DFT results

monoclinic hafnium oxide, O monovacancy next to Hf-site Lu, charge 0, spin 1/2, on the O site with 3 Hf at a mean 2.08 Å, about C1 symmetry, nucleus: Hf with 6 O at 2.03 to 2.22 Å, with the most spin / HSE06 / spin density integrated over the atom's Voronoi cell 0.290 electrons / site-projected net spin of s character (PAW sphere) 0.005 electrons / PAW-sphere p spin population of the atom 0.009 electrons / atomic d spin population ρ_d (PAW sphere) 0.112 electrons
gaseous Mo(acac)3, name: tris(acetylacetonato)molybdenum / B2GP-PLYP-D3(BJ)//ωB97X-D3(BJ) (remark: not checked against measurements) / vertical IP 6.30 eV / adiabatic ionisation energy 5.68 eV / vertical photodetachment energy of the anion 0.56 eV
alpha-quartz silica (P3221, #154), Cu at an interstitial site next to Si-site Mg, charge +2, spin 3/2, about C1 symmetry, nucleus: Mg with 4 O at 1.91 to 1.95 Å, part of the defect, 1.95 Å from the atom with the most spin / DD-PBE0 on HSE06 geometries (remark: the sign means little, as η is near 1) / e²qQ/h for ²⁵Mg -7.44 MHz
hydroxylated (001) surface of anatase TiO2, bearing 4.7 terminal OH groups per square nanometre, reaction O-H* + O-TiF3* → (O)2TiF2* + HF (later ligand exchange; following O-H* + TiF4 → O-TiF3* + HF; the grafted Ti is bonded to one O and one OH of the surface), surface cell area 1.28 nm² / r2SCAN+rVV10 / Bader charge of reacting O (TS) -1.19 e / Bader charge of reacting H (TS) 0.68 e / Bader charge of reacting Ti (TS) 2.40 e / Bader charge of reacting F (TS) -0.72 e
Si2H6 on Ni/Si-terminated NiSi(111) with 1.9 dmap nm⁻² preadsorbed, 1.54 nm² cell, dmap: 1-dimethylamino-2-propoxide / rev-vdW-DF2 (remark: an adsorbed state may be short-lived; the layer has a lower arrangement that the search missed) / Bader charge on the adsorbate (net) -0.11 e / Δφ on adsorption 0.57 eV / upper end of the adsorbate's harmonic vibrational spectrum 2147 cm-1
ζ-niobium pentoxide, Nb-site Co, dopant-favourable growth limit, (Δμ_Co, Δμ_Nb) = (-1.77, -7.36) eV with respect to the elements / r2SCAN with HSE06 band edges (remark: not checked against measurements) / E_f(q = -1, E_F = E_VBM) 4.96 eV / E_f(q = -2, E_F = E_VBM) 6.73 eV / E_f(q = -3, E_F = E_VBM) 9.49 eV / formation energy (E_F = E_g/2) 2.67 eV
Sn_Ga near the a-Al2O3/a-InGa3Zn2O8 interface, d = 4.3 Å from interface 1 into a-InGa3Zn2O8, local coordination 4 × O / TASK (remark: one site in one model; shallow levels aren't counted; includes a wider rearrangement of the stack) / equilibrium charge state over the entire bandgap of amorphous InGa3Zn2O8 1 e
reaction Sc(N(CH3)2)3* → Sc(N(CH3)2)2* + N(CH3)2* on Al/Sc-terminated Al3Sc(111) precovered with 3.4 CH3CH(CH2)CH3 per nm², 2.03 nm² surface supercell / RPBE//rev-vdW-DF2 (remark: the saddle has no imaginary mode on a rigid slab; the reactant is unbound in this method, so this means little) / E_TS − E_IS, with the adsorbed reactant as initial state 4.11 eV